Calculated properties

the (100) Rh3Ru surface in I4/mmm, #139 (t_film = 5.7 Å) was studied in DFT (PBEsol), where its specific surface energy equals 2.96 J/m2. Within r2SCAN+rVV10, the (010) CrF4Na2 surface in P21/c, #14 (t_film = 9.4 Å) is found to have a specific surface energy of 0.58 J/m2. Within DFT-LDA, the (010) dimagnesium tricarbide surface in C2/m, #12 (t_film = 7.0 Å) (remark: doubtful: it includes the strain energy of another functional's geometry) is found to have a specific surface energy of 0.90 J/m2. The (10-10) surface of YRh2Sn in P63/mmc (3.8 Å film) was studied in PET-OMAD-S (machine-learned potential), where its specific surface energy equals 1.74 J/m2. the (100) GePt8 surface in I4/mmm, #139 (t_film = 12.4 Å) was studied in MACE-MPA-0 (machine-learned potential), where its specific surface energy equals 1.60 J/m2. The (11-20) surface of ZnAlAsS in R3m (3.9 Å film) was studied in DFT-LDA (remark: doubtful: it includes the strain energy of another functional's geometry), where its specific surface energy equals 0.68 J/m2. the (001) O4TaZr surface in P21/c, #14 (t_film = 10.5 Å) was studied in DFT-LDA (remark: doubtful: it includes the strain energy of another functional's geometry), where its specific surface energy equals 1.51 J/m2. the (010) Cs2LiSb surface in Cmcm, #63 (t_film = 17.5 Å) was studied in HSE06 hybrid DFT, where its specific surface energy equals 0.36 J/m2. Within HSE12s, the (100) Mo4TaW4 surface in I4/mmm, #139 (t_film = 9.5 Å) (remark: doubtful: it includes the strain energy of another functional's geometry) is found to have a specific surface energy of 4.14 J/m2. the (010) AlInTe3 surface in Cc, #9 (t_film = 6.4 Å) was studied in PET-OMAD-S (machine-learned potential), where its specific surface energy equals 0.32 J/m2. Within HSE06 hybrid DFT, the (110) surface of HfTiAuCu in P4mm (11.6 Å film) (remark: doubtful: it includes the strain energy of another functional's geometry) is found to have a specific surface energy of 1.80 J/m2. Within r2SCAN meta-GGA, the (010) BeCd2MgTe4 surface in Cm, #8 (t_film = 11.0 Å) is found to have a specific surface energy of 0.26 J/m2. The (010) surface of Sr5SnSe6 in C2/m (19.6 Å film) was studied in r2SCAN meta-GGA, where its specific surface energy equals 0.74 J/m2. The (001) surface of Ag3In in Pmmn (5.1 Å film) was studied in r2SCAN meta-GGA, where its specific surface energy equals 0.71 J/m2. the (100) tungsten diphosphide surface in Cmc21, #36 (t_film = 7.9 Å) was studied in r2SCAN+SOC (remark: doubtful: it includes the strain energy of another functional's geometry), where its specific surface energy equals 2.56 J/m2. Within optB88-vdW, the (100) Al2Ir2La surface in P4/nmm, #129 (t_film = 12.8 Å) (remark: doubtful: it includes the strain energy of another functional's geometry) is found to have a specific surface energy of 1.67 J/m2. the (100) FePPd surface in P4/nmm, #129 (t_film = 10.8 Å) was studied in rev-vdW-DF2 (remark: doubtful: it includes the strain energy of another functional's geometry), where its specific surface energy equals 1.97 J/m2. the (001) F4SrZn surface in I41/a, #88 (t_film = 5.8 Å) was studied in HSE06 hybrid DFT, where its specific surface energy equals 0.43 J/m2. Within r2SCAN+D3(BJ)-ATM, the (101) AuLaO surface in P4/nmm, #129 (t_film = 10.6 Å) is found to have a specific surface energy of 0.84 J/m2. Within r2SCAN meta-GGA, the (100) surface of Cd3SSeTe in Imm2 (8.7 Å film) is found to have a specific surface energy of 0.32 J/m2. the (11-20) LaSi3Ta surface in P63/mmc, #194 (t_film = 9.3 Å) was studied in PET-OMAD-S (machine-learned potential), where its specific surface energy equals 1.63 J/m2. The (11-20) surface of CdZn2S3 in R3m (3.9 Å film) was studied in DFT (PBEsol), where its specific surface energy equals 0.36 J/m2. the (010) La3Sn2Zn2 surface in Immm, #71 (t_film = 9.0 Å) was studied in HSE06 hybrid DFT (remark: doubtful: it includes the strain energy of another functional's geometry), where its specific surface energy equals 1.10 J/m2. the (101) N2SbU2 surface in I4/mmm, #139 (t_film = 3.6 Å) was studied in DFT (PBEsol), where its specific surface energy equals 1.40 J/m2.